HSE06 hybrid DFT gives Ba₂Nb₂O₇(110) surface (C2/m) (18.6 Å film) a calculated minimum direct energy gap of 5.583 eV.

MACE-MPA-0 (machine-learned potential) gives ScRhAs (P-62m) (remark: without LO-TO splitting) a highest-frequency Γ mode without LO–TO splitting of 228 cm-1.

DFT (PBEsol) gives Pt₃Ni (R3̄m) a magnetic moment of 0.3 μB/atom.

DFT-LDA predicts that the (110) surface of CoPt3 (P4/mmm) (3.8 Å film) has a calculated band-gap energy of 0.0 eV.

r2SCAN meta-GGA gives InAl₃AsSb₃(010) surface (Cm) (6.5 Å film) an ionization potential of 5.2 eV.

DFT-LDA predicts that ZrCuSn(112̄0) surface (P6̄m2) (8.8 Å film) has a work function Φ of 4.4 eV.

PBEsol0 predicts that Sc substituting for Sr in Sr2OsO6 (P-3) (1 in 6) has a calculated maximum gap around the Fermi energy of 1.537 eV, a calculated HOMO-LUMO gap of 0.537 eV, a cell spin magnetic moment of 1 μB and a maximum local spin moment of 0.264 μB.

PBEsol+DMFT predicts that TaMnRuGa (F4̄3m) has a largest long-lived d-shell local moment in the paramagnetic state of 1.097 μB and a highest instantaneous on-site magnetic moment of the d electrons of 2.159 μB.

HSE06 hybrid DFT gives Rb₂TeBr₆(101) surface (I4/m) (6.2 Å film) a calculated minimum direct energy gap of 3.284 eV.

TPSS gives BeHgZnTe₃(010) surface (Imm2) (8.5 Å film) (remark: doubtful: it includes the strain energy of another functional's geometry) a surface energy per unit area of 0.2 J m-2.

r2SCAN meta-GGA predicts that a neutral Pd-on-Sn antisite in Pd13Sn2 (P-1) (30-atom cell) has a mean outward displacement of first-shell atoms from the defect site of -0.007 Å and a largest displacement of a host atom of 0.025 Å.

PBEsol+DMFT predicts that Ga_{Ni} (11-fold site) in Ni₂Ge (P6₃/mmc) (1 in 24) has a largest long-lived d-shell local moment in the paramagnetic state of 0.082 μB and a highest instantaneous on-site magnetic moment of the d electrons of 0.994 μB.

DFT (PBEsol) gives Ru₂Rh₃Pt₄(100) surface (C2/m) (16.4 Å film) a calculated band-gap energy of 0.0 eV.

DFT (PBEsol) gives Baᵢ× in Ba₄Ni (Fdd2) (30-atom cell, Ni-rich) a defect formation energy of 1.3 eV.

HSE06 hybrid DFT gives Ir_{Ta} in wolframite-type ScTaO₄ (P2/c) (25% Ir) (remark: doubtful: two programs disagree under PBEsol) a maximum local spin moment of 0.980 μB.

r2SCAN meta-GGA predicts that Inᵢ× in SrIn₅ (F4̄3m) (24-atom cell) has a largest displacement of a host atom of 1.969 Å.

r2SCAN meta-GGA gives v_{Al}× (next to 8 Al and 1 Fe) in LaFeAl₁₁ (P1̄) (26-atom cell) a mean outward displacement of first-shell atoms from the defect site of -0.049 Å and a largest displacement of a host atom of 0.240 Å.

MACE-MPA-0 (machine-learned potential) predicts that Zr₂Ta₃C₅ (I4/mmm) has a B_0 of 327 GPa.

DD-r2SCANH predicts that As_{N} (4-fold site) in K₂BC₃N₃ (Fdd2) (1 in 12) has a calculated maximum gap around the Fermi energy of 3.851 eV and a calculated HOMO-LUMO gap of 3.851 eV.

DFT (PBEsol) gives v_{Se}× (6-fold site) in Sc₆ZrSe₈ (I4/mmm) (30-atom cell) an electronic DOS in a window of about ±0.4 eV centered on the Fermi energy of 0.542 states/eV per atom.

r2SCAN+D3(BJ) predicts that ZnP₂(100) surface (Pna2₁) (9.2 Å film) has an electron affinity (EA) of 3.6 eV.

DFT (PBEsol) predicts that Sb substituting for Te (next to 3 Na, 1 Sr and 2 Th) in Na2SrThTe4 (P2/m) (1 in 16) has a cell spin magnetic moment of 1 μB and a maximum local spin moment of 0.359 μB.

r2SCAN meta-GGA gives TlMnCl₃(010) surface (Pnma) (3.8 Å film) a surface energy per unit area of 0.1 J m-2.

vdW-DF2 predicts that Sc₂Ti₂Ge₂N(100) surface (I4/mmm) (10.0 Å film) has a work function Φ of 4.0 eV.

PET-MAD-S 1.6 (machine-learned potential) gives Ag₅Se₄ (I4/m) a B_0 of 47 GPa.

TM predicts that CoNi4 (I4/m) has a calculated band-gap energy of 0.0 eV.

HSE06 hybrid DFT gives Y3RhIn2Al3 (P31m) an electronic DOS in a window of about ±0.4 eV centered on the Fermi energy of 0.308 states/eV per atom.

r2SCAN meta-GGA predicts that Te3SeO8 (C2) has an ω_max(Γ) of the simulation cell of 815.2 cm-1.

r2SCAN meta-GGA gives Oᵢ× in Ta₃AlB₈ (P6/mmm) (48-atom cell) an electronic DOS in a window of about ±0.4 eV centered on the Fermi energy of 0.220 states/eV per atom.

DFT (PBEsol) gives a neutral C interstitial in Ca2ZnGa7 (P-4m2) (30-atom cell) an electronic DOS in a window of about ±0.4 eV centered on the Fermi energy of 0.263 states/eV per atom.

DFT (PBEsol) gives BaRuPF(101) surface (P4/nmm) (11.2 Å film) an electronic DOS in a window of about ±0.2 eV centered on the Fermi energy of 0.351 states/eV per atom.

SevenNet-0 (machine-learned potential) predicts that Ti₄Co₃(0001) surface (P6₃/m) (6.3 Å film) has a surface energy per unit area of 1.6 J m-2.